Within r²SCAN, a (210) slab of Ni4SiB in P2_1/m (without spin polarization) is found to have a work function of 5.06 eV.
The (100) surface of FePtP6 in Pn-3 (no spin) was studied in r²SCAN, where its work function equals 4.89 eV.